Calculated properties

Task: estimate the HSE06 result for a neutral Ti monovacancy (15-fold site) in Al₃Ti₄ (Cmmm) (28-site supercell).
Answer: electronic DOS in a window of about ±0.4 eV centered on the Fermi energy 0.526 states/eV per atom

Task: estimate the LDA result for Br incorporated on the S sublattice (site 4 of 4) in CuTa₂S₄ (P3m1) (substituted fraction x = 1/16).
Answer: electronic DOS in a window of about ±0.4 eV centered on the Fermi energy 0.322 states/eV per atom

Q: What does PBEsol give for Ca incorporated on the Mg sublattice (site 1 of 5) in In₃PdMg₁₂ (P4/mmm) (8.33% Ca substitution)?
A: The electronic DOS in a window of about ±0.4 eV centered on the Fermi energy is 0.426 states/eV per atom.

Q: What does LDA give for a neutral Pt vacancy in Pt2CuGa (I4/mmm) (32-atom cell)?
A: The electronic DOS in a window of about ±0.4 eV centered on the Fermi energy is 0.276 states/eV per atom.

Q: What does SCAN give for Sb incorporated on the Te sublattice (next to 1 Nb and 2 W) in MoW₂NbTe₈ (Pmm2) (substituted fraction x = 1/16)?
A: The electronic DOS in a window of about ±0.4 eV centered on the Fermi energy is 0.370 states/eV per atom.

Q: What does r²SCAN give for Lu substituting for Sc (next to 2 In and 10 Sc) in Sc7In (Fm-3m) (1 in 28) (remark: doubtful: the average over energy may be far from the value at the Fermi level itself, and can even change the other way)?
A: The electronic DOS in a window of about ±0.4 eV centered on the Fermi energy is 1.381 states/eV per atom.

Task: estimate the optB88-vdW result for a neutral Ta monovacancy (14-fold site) in WTa₈ (I4/mmm) (27-site supercell).
Answer: electronic DOS in a window of about ±0.4 eV centered on the Fermi energy 1.218 states/eV per atom

Task: estimate the LDA result for a neutral Al-on-Ni antisite in D019 AlNi₃ (24-site supercell).
Answer: electronic DOS in a window of about ±0.4 eV centered on the Fermi energy 0.852 states/eV per atom and largest local magnetic moment (spin contribution) 0.000 μ_B

Task: estimate the LDA result for Ti5NbCN5 (P3m1) (remark: doubtful: the k-mesh, or the interpolation on it, may be too coarse).
Answer: electronic DOS in a window of about ±0.4 eV centered on the Fermi energy 0.386 states/eV per atom

Q: What does HSE12s give for W incorporated on the Ta sublattice in RhVTa₂ (P4₂/mmc) (substituted fraction x = 1/16)?
A: The electronic DOS in a window of about ±0.4 eV centered on the Fermi energy is 0.599 states/eV per atom.

Q: What does LDA give for Cu3Au-type InNi₃?
A: The electronic DOS in a window of about ±0.4 eV centered on the Fermi energy is 1.267 states/eV per atom, the spin polarization near the Fermi level is -20.38 % and the largest local magnetic moment (spin contribution) is 0.200 μ_B.

Task: estimate the PBEsol result for a neutral Cu-on-Mo antisite (site 2 of 3) in Mo4AgCuAl10 (Pmmm) (32-atom cell).
Answer: electronic DOS in a window of about ±0.4 eV centered on the Fermi energy 0.322 states/eV per atom

Task: estimate the PBEsol result for a neutral Mo-on-Hf antisite in MoHfN₂ (P6̄m2) (32-site supercell).
Answer: electronic DOS in a window of about ±0.4 eV centered on the Fermi energy 0.483 states/eV per atom

Q: What does HSE06 give for As substituting for Ge (next to 2 Ge and 2 Sn) in SnGe (P-4m2) (1 in 16)?
A: The electronic DOS in a window of about ±0.4 eV centered on the Fermi energy is 0.111 states/eV per atom.

Task: estimate the rSCAN result for Ni₂Si₃ (P6₃/mmc).
Answer: electronic DOS in a window of about ±0.4 eV centered on the Fermi energy 0.272 states/eV per atom

Q: What does PBEsol give for a neutral Fe vacancy (site 1 of 4) in Ti3Fe8Al (P3m1) (36-atom cell)?
A: The electronic DOS in a window of about ±0.4 eV centered on the Fermi energy is 1.100 states/eV per atom, the spin polarization near the Fermi level is -3.99 %, the M_tot per cell is 20.65 μ_B and the largest local magnetic moment (spin contribution) is 1.410 μ_B.

Task: estimate the TM result for Zr₃O (P6₃22).
Answer: electronic DOS in a window of about ±0.4 eV centered on the Fermi energy 0.681 states/eV per atom

Task: estimate the r2SCAN+D3(BJ) result for a neutral Nb-on-Ti antisite in Nb₂Ti₂C₃ (P1̄) (28-site supercell).
Answer: electronic DOS in a window of about ±0.4 eV centered on the Fermi energy 0.366 states/eV per atom

Q: What does SG4 give for a neutral native Hf interstitial in Hf₄SiN₂ (Cmcm) (42-site supercell)?
A: The electronic DOS in a window of about ±0.4 eV centered on the Fermi energy is 0.376 states/eV per atom.

Q: What does r²SCAN give for YAu4Ag2 (I4/mmm)?
A: The electronic DOS in a window of about ±0.4 eV centered on the Fermi energy is 0.431 states/eV per atom.

Q: What does rMS-RPBEl give for CoYC (P4₂/mmc)?
A: The electronic DOS in a window of about ±0.4 eV centered on the Fermi energy is 0.519 states/eV per atom, the spin polarization near the Fermi level is -34.46 % and the largest local magnetic moment (spin contribution) is 0.967 μ_B.

Task: estimate the LDA result for a neutral Mg monovacancy (site 1 of 2) in GaMg₃ (Pmmn) (32-site supercell).
Answer: electronic DOS in a window of about ±0.4 eV centered on the Fermi energy 0.366 states/eV per atom

Task: estimate the PBEsol result for NiCo₃Si₂ (Pmn2₁).
Answer: electronic DOS in a window of about ±0.4 eV centered on the Fermi energy 0.815 states/eV per atom, spin polarization near the Fermi level -17.09 % and largest local magnetic moment (spin contribution) 0.516 μ_B

Q: What does OFR2 give for Sn substituting for In in MgAuIn (F-43m) (1 in 16) (remark: doubtful)?
A: The electronic DOS in a window of about ±0.4 eV centered on the Fermi energy is 0.434 states/eV per atom.